Simulation summary

gaseous Ir(thd)(CO)2 (name: dicarbonyl(2,2,6,6-tetramethyl-3,5-heptanedionato)iridium) was studied in r2SCAN-D4//ωB97X-D3(BJ) (remark: not checked against measurements), where its vertical IE equals 7.98 eV, its adiabatic ionisation energy equals 7.99 eV, its vertical electron affinity (VEA) equals 0.49 eV, its adiabatic electron affinity (EA_a) equals 0.91 eV and its anion VDE equals 1.10 eV. Within PBE0-D3(BJ)//ωB97X-D3(BJ), gaseous GaMePh (name: methyl(phenyl)gallium) (remark: not checked against measurements) is found to have a vertical IE of 6.94 eV, an adiabatic ionisation energy of 5.80 eV, a vertical electron affinity (VEA) of 0.71 eV, an adiabatic electron affinity (EA_a) of 1.16 eV and an anion VDE of 1.53 eV. gaseous InMe2Et (name: ethyldimethylindium) was studied in ωB97M-V//ωB97X-D3(BJ) (remark: not checked against measurements), where its vertical IE equals 8.65 eV, its adiabatic ionisation energy equals 7.60 eV, its adiabatic electron affinity (EA_a) equals 0.24 eV and its anion VDE equals 0.99 eV. gaseous Mo(CO)3(PH3) (name: tricarbonyl(phosphine)molybdenum) was studied in PBE0-D3(BJ)//ωB97X-D3(BJ) (remark: not checked against measurements), where its vertical IE equals 7.83 eV, its adiabatic ionisation energy equals 7.54 eV, its vertical electron affinity (VEA) equals 1.07 eV, its adiabatic electron affinity (EA_a) equals 1.23 eV and its anion VDE equals 1.31 eV. Within ωB97M-V//ωB97X-D3(BJ), gaseous SiCl3(NHMe) (name: trichloro(methylamino)silane) (remark: not checked against measurements) is found to have a vertical IE of 9.81 eV, an adiabatic ionisation energy of 9.16 eV, an adiabatic electron affinity (EA_a) of 0.26 eV and an anion VDE of 2.44 eV. Within ωB97M-V//ωB97X-D3(BJ), gaseous Ta(NEt2) (name: (diethylamido)tantalum) (remark: not checked against measurements; not a one-electron transition, so may not be a spectrum's first strong band) is found to have a vertical IE of 6.62 eV. Within B2GP-PLYP-D3(BJ)//ωB97X-D3(BJ), gaseous YI3 (name: yttrium triiodide) (remark: not checked against measurements) is found to have a vertical IE of 9.38 eV, an adiabatic ionisation energy of 8.97 eV and an adiabatic electron affinity (EA_a) of 1.81 eV. gaseous ScCl3(OH2) (name: aquatrichloroscandium) was studied in CCSD(T)//ωB97X-D3(BJ) (remark: not checked against measurements), where its vertical IE equals 11.22 eV, its adiabatic ionisation energy equals 10.32 eV, its vertical electron affinity (VEA) equals 0.51 eV, its adiabatic electron affinity (EA_a) equals 0.81 eV and its anion VDE equals 1.67 eV. Within B2GP-PLYP-D3(BJ)//ωB97X-D3(BJ), gaseous ZnI2 (name: zinc diiodide) is found to have a vertical IE of 9.67 eV. gaseous GaH3(OH2) (name: aquatrihydridogallium) was studied in ωB97M-V//ωB97X-D3(BJ) (remark: not checked against measurements), where its vertical IE equals 10.35 eV, its adiabatic ionisation energy equals 9.21 eV, its EA_ad (anion is a loosely bound fragment complex) equals 0.19 eV and its vertical photodetachment energy of the anion (loosely associated fragments) equals 1.36 eV. Within PBE0-D3(BJ)//ωB97X-D3(BJ), gaseous V(NH2) (name: amidovanadium) (remark: not checked against measurements) is found to have a vertical IE of 6.65 eV, an adiabatic ionisation energy of 6.63 eV, a vertical electron affinity (VEA) of 0.42 eV, an adiabatic electron affinity (EA_a) of 0.44 eV and an anion VDE of 0.46 eV. Within PBE0-D3(BJ)//ωB97X-D3(BJ), gaseous ReOF2 (name: difluorooxorhenium) (remark: not checked against measurements) is found to have a vertical IE of 9.62 eV and a vertical electron affinity (VEA) of 1.34 eV. gaseous NH2F (name: fluoroamine) was studied in ωB97M-V//ωB97X-D3(BJ), where its vertical IE equals 11.48 eV. gaseous YCl3(PH3) (name: trichloro(phosphine)yttrium) was studied in B2GP-PLYP-D3(BJ)//ωB97X-D3(BJ) (remark: not checked against measurements), where its vertical IE equals 10.82 eV, its adiabatic ionisation energy equals 9.75 eV, its vertical electron affinity (VEA) equals 0.28 eV, its adiabatic electron affinity (EA_a) equals 0.90 eV and its anion VDE equals 1.34 eV. Within CCSD(T)//ωB97X-D3(BJ), gaseous LuMe3 (name: trimethyllutetium) (remark: not checked against measurements) is found to have a vertical IE of 8.61 eV, an adiabatic ionisation energy of 7.99 eV, a vertical electron affinity (VEA) of 0.64 eV, an adiabatic electron affinity (EA_a) of 0.87 eV and an anion VDE of 0.91 eV. gaseous IrCl(PF3) (name: chloro(trifluorophosphine)iridium) was studied in r2SCAN-D4//ωB97X-D3(BJ) (remark: not checked against measurements; not a one-electron transition, so may not be a spectrum's first strong band), where its vertical IE equals 9.57 eV. Within B2GP-PLYP-D3(BJ)//ωB97X-D3(BJ), gaseous Nb(OH)3 (name: trihydroxoniobium) (remark: not checked against measurements; a ground state's spin is unsure) is found to have a vertical IE of 6.29 eV and an adiabatic ionisation energy of 6.24 eV. Within B2GP-PLYP-D3(BJ)//ωB97X-D3(BJ), gaseous RhO2 (name: rhodium dioxide) (remark: not checked against measurements; the double hybrid and the other functionals disagree) is found to have a vertical IE of 11.43 eV and an adiabatic ionisation energy of 11.36 eV. gaseous CHFClBr (name: bromochlorofluoromethane) was studied in PBE0-D3(BJ)//ωB97X-D3(BJ), where its vertical IE equals 10.88 eV and its adiabatic ionisation energy equals 10.53 eV. gaseous GaH2(OSiMe3) (name: dihydrido(trimethylsiloxo)gallium) was studied in PBE0-D3(BJ)//ωB97X-D3(BJ) (remark: not checked against measurements), where its vertical IE equals 9.53 eV, its adiabatic ionisation energy equals 8.77 eV, its adiabatic electron affinity (EA_a) equals 0.46 eV and its anion VDE equals 1.47 eV. Within B2GP-PLYP-D3(BJ)//ωB97X-D3(BJ), gaseous AlH2(OEt) (name: ethoxodihydridoaluminium) (remark: not checked against measurements) is found to have a vertical IE of 10.62 eV, an adiabatic ionisation energy of 9.71 eV, an adiabatic electron affinity (EA_a) of 0.05 eV and an anion VDE of 0.85 eV. gaseous TiI (name: titanium monoiodide) was studied in CCSD(T)//ωB97X-D3(BJ), where its vertical IE equals 6.91 eV. Within ωB97M-V//ωB97X-D3(BJ), gaseous OsOF4 (name: tetrafluorooxoosmium) (remark: not checked against measurements; far from the other functionals) is found to have a vertical IE of 11.53 eV and an adiabatic ionisation energy of 11.20 eV. gaseous PO2 (name: phosphorus dioxide) was studied in PBE0-D3(BJ)//ωB97X-D3(BJ) (remark: not checked against measurements), where its vertical IE equals 11.77 eV, its adiabatic ionisation energy equals 10.92 eV, its vertical electron affinity (VEA) equals 2.89 eV, its adiabatic electron affinity (EA_a) equals 3.23 eV and its anion VDE equals 3.49 eV.